Simulation summary

compound; case; method; remark; mean ICOHP for F-Zr pairs where the added F binds to 1 Zr [eV]; mean F-Zr bond order (ICOBI) for added F bonded to 1 Zr
hydroxylated monoclinic ZrO2 (-111) surface with 4.5 bridging OH/nm², after uptake of 4.5 HF/nm²; cell area 1.33 nm²; r2SCAN+rVV10; "a rebuilt layer, which a real surface needn't reach; from a provisional projection"; -5.33; 0.64